Simulation summary

Compound  Space group  Method  Result
ZnCN2 (zinc cyanamide)  P4_2/mmc  r2SCAN  computed smallest direct gap 3.18 eV
Cr8V3O18  P1  HSE06  calculated density 4.96 g/cc; E_hull (compound itself excluded from the hull) 42 meV per atom